Rb2Li14Hf3O14 (Immm) was studied in r²SCAN, where its avg. Bader vol. (Rb) equals 24.1 Å³, its avg. Bader vol. (Li) equals 2.9 Å³, its avg. Bader vol. (Hf) equals 10.1 Å³ and its avg. Bader vol. (O) equals 16.5 Å³.